{"compound": "calcium-doped wurtzite Zn0.67Mg0.33O (4.17% of cation sites)", "system": "σ = 0, single SQS configuration, Zn30Mg16Ca2O48", "method": "HSE06", "remark": "not checked against measurements", "squared thickness-mode coupling factor k_t² [%]": 12.9}
{"compound": "interstitial O at the Σ5 (210)[001] symmetric tilt grain boundary in fcc Cu", "system": "one O atom per 0.14 nm² of boundary, pulled along its normal at 0 K with the lateral lattice held, 30-site bicrystal 3.6 Å across at its narrowest with boundaries 12 Å apart, strain counted from the clean bicrystal's length, tension positive", "method": "RPBE", "normal stress under 0% tensile strain [GPa]": -4.5, "normal stress under 3% tensile strain [GPa]": 0.6}
{"compound": "non-crystalline In–Ga–Zn oxide with [In]:[Ga]:[Zn] = 1:2:1", "system": "In atom (neighbours O at 2.04, 2.11, 2.15, 2.15 and 2.17 Å; nearest metal Zn at 3.12 Å; 2.61 Å from the defect) at an O vacancy (charge +1; the missing O was bonded to 3 In and 1 Ga; nearest metals In at 2.4 Å, In at 2.4 Å, In at 2.6 Å, Ga at 2.9 Å and Zn at 3.1 Å)", "method": "LAK on r2SCAN geometries", "remark": "not checked against measurements; a learned potential made the glass; it may ionize in a larger cell; the isotropic part lacks core polarization; this form is never the stable one in HSE06", "A_iso(¹¹⁵In) [MHz]": 80.0, "¹¹⁵In hyperfine interaction along the principal axis of weakest coupling [MHz]": 79.0, "intermediate-magnitude principal value of the ¹¹⁵In hyperfine tensor [MHz]": 80.0, "¹¹⁵In hyperfine coupling tensor principal component (largest in magnitude) [MHz]": 81.0}
{"compound": "cyclo[CH2CH2CH2CHCH](ads) on Rh(111)", "method": "rev-vdW-DF2", "remark": "this method missed its lab check", "adsorption energy E_ads (negative = bound) [eV]": -1.46, "ΔEf [CH4(g)/H2(g) reference] [eV]": 3.35}
{"compound": "xenon–rhenium neutral-atom pair in isolation", "system": "lowest state found, repulsive part of V(R), classical collision of moving Xe with stationary Re, lab-frame projectile energy", "method": "scalar-relativistic r2SCAN", "remark": "not checked against measurements", "nuclear contribution to the stopping cross section at 171 eV [eV Å²]": 489, "nuclear contribution to the stopping cross section at 512 eV [eV Å²]": 949, "nuclear contribution to the stopping cross section at 1705 eV [eV Å²]": 1810, "nuclear contribution to the stopping cross section at 5115 eV [eV Å²]": 3040}
{"compound": "otherwise uncovered (10-10) GaN at a lateral lattice strain of −3.0%", "system": "reaction CH3* + H* → CH4(g) (recombinative desorption) at two bonded surface atoms (Ga-CH3 and N-H), surface cell area 1.24 nm²", "method": "r2SCAN+rVV10", "zero-point energy difference between transition state and initial state [eV]": -0.16, "ZPE correction to the reaction energy, with separated products as the final state [eV]": -0.08}
{"compound": "Σ3 (22-1)/(001)[1-10] asymmetric tilt grain boundary in CsCl-type NiAl", "method": "PBEsol", "remark": "not checked against measurements", "separation energy [J/m^2]": 3.98}
{"compound": "H2O adsorbed on Mo(110), with half a layer of O in threefold hollows (2×1)", "system": "coverage 0.89 per nm², intact", "method": "r2SCAN+rVV10", "adsorption-induced deformation energy of the surface [eV]": 0.12, "ΔE_def of the adsorbate [eV]": 0.02, "adsorbate-surface interaction energy relative to the deformed fragments [eV]": -0.92, "nonlocal dispersion contribution to the adsorption energy [eV]": -0.15, "change in zero-point energy upon adsorption [eV]": 0.09, "maximum harmonic frequency of the adsorbate [cm-1]": 3790}
{"compound": "HfF4 surface with (100) orientation", "system": "reaction Hf* + 4 F* + 3 C2H6(g) → Hf vacancy + HfF(C2H5)3(g) + 3 HF(g) at a top Hf atom (originally bonded to 6 F), surface unit cell of 1.52 nm²", "method": "HSE06-D3(BJ)//r2SCAN+rVV10", "remark": "r2SCAN+rVV10 missed its lab check on which materials etch", "overall energy of reaction per atom etched [eV]": 10.36}
{"compound": "aqueous equilibrium [CoCl4(H2O)2]⁻ ⇌ [CoCl4(OH)]²⁻ + H2O + H⁺", "method": "LC-ωPBE-D3(BJ)/SMD//B3LYP-D4 with no outer waters and a literature proton hydration energy", "remark": "the same calculation in ωB97M-V/SMD missed its lab check; the method's mean absolute error on like measurements is 4.1 log units; a closed shell was kept, though an open one is lower; a structure keeps a stray imaginary mode", "acid dissociation exponent at 25 °C": 6.9}
{"compound": "H2(a) + Cl(a) → HCl(a) + H(a) on Ir(111)", "method": "harmonic transition-state theory on rev-vdW-DF2", "remark": "this method missed its lab check on barriers; only an estimate, as no saddle converged", "log₁₀(k1/s⁻¹), forward step, per site with θ = 1 for each adsorbed reactant, T = 200 °C": 7.2, "log₁₀(k1/s⁻¹), forward step, per site with θ = 1 for each adsorbed reactant, T = 300 °C": 7.6, "log₁₀(k1/s⁻¹), forward step, per site with θ = 1 for each adsorbed reactant, T = 400 °C": 7.9, "base-10 logarithm of the per-site reverse rate constant in s⁻¹ at 300 °C and unit coverages": 11.5}
{"compound": "a Si dangling bond (backed by two O and one Si) near the interface of SiO2 on Si(110)", "system": "1.4 Å into the amorphous SiO2 from interface 1, total charge +1, reaction: Si-H → bare Si + H in a nearby bond", "method": "r2SCAN + harmonic transition-state theory", "remark": "one path at one site in one model; only H's modes are counted; no tunnelling; the same calculation in HSE06 missed its lab check", "reverse-rate isotope ratio, H over D, at T = 125 °C": 2.1, "reverse-rate isotope ratio, H over D, at T = 400 °C": 1.7}
{"compound": "one Ca atom on a free-standing pristine PtS2 monolayer with the octahedral 1T structure", "system": "at the saddle point for penetration through the sheet", "method": "r2SCAN+rVV10", "distance from the sheet's mid-plane [Å]": 1.26, "Bader effective charge of Ca, positive for electron loss [e]": 1.41, "Hirshfeld atomic spin moment, Ca [μ_B]": 0.00, "net magnetic moment (spin) [μ_B]": 0, "r_min(Ca–S) [Å]": 2.48, "r_min(Ca–Pt) [Å]": 2.57}
{"compound": "Σ21 (111) twist grain boundary in diamond-cubic Ge", "method": "HSE06", "remark": "not checked against measurements", "separation energy [J/m^2]": 1.98}
{"compound": "the gas-phase oxygen transfer MoCl4 + N2O → MoOCl4 + N2", "method": "ωB97M-V//ωB97X-D3(BJ)", "remark": "this method missed its lab check on activation energies; spin-contaminated", "enthalpy of the singlet transition state relative to the separated reactants at 298 K [kJ mol⁻¹]": 142.0}
{"compound": "gas-phase reaction BiCl2(NiPr2) → BiCl2 + NiPr2", "method": "PBE0-D3(BJ)", "initial-state Bi-N bond length for the ligand that is lost [Å]": 2.087, "sum of Wiberg-Mayer bond orders to the leaving ligand": 0.94, "relaxed stretching force constant of the bond being broken [N/m]": 245, "Σq_Bader over the atoms of the leaving ligand, reactant state [e]": -0.40, "non-ZPE-corrected dissociation energy to fragments in their unrelaxed geometries [kJ mol⁻¹]": 224}